First-principles data

Task: estimate the DFT (r2SCAN) result for hexagonal NaVB$_{4}$ (space group P6/mmm).
Answer: heat of formation -0.39 eV atom⁻¹

Q: What does DFT (r2SCAN) give for orthorhombic Y$_{2}$MgZnSn$_{2}$ (space group Immm)?
A: The heat of formation is -0.63 eV atom⁻¹.

Task: estimate the r²SCAN+rVV10 result for Sn2WO6 (space group P3).
Answer: heat of formation -1.88 eV atom⁻¹

Task: estimate the DFT (r2SCAN) result for SnSbTe (space group P3m1).
Answer: heat of formation -0.16 eV atom⁻¹

Task: estimate the DFT (r2SCAN) result for HfTaZn4 (space group F-43m).
Answer: heat of formation -0.19 eV atom⁻¹

Q: What does r²SCAN+rVV10 give for cubic ZrGe (space group Fm$\bar{3}$m)?
A: The heat of formation is -0.88 eV atom⁻¹.

Q: What does DFT (r2SCAN) give for hexagonal SmOs$_{3}$B$_{2}$ (space group P6/mmm)?
A: The heat of formation is -0.34 eV atom⁻¹.

Q: What does DFT (r2SCAN) give for tetragonal Hf$_{2}$Nb$_{3}$ (space group I4/mmm)?
A: The heat of formation is 0.10 eV atom⁻¹.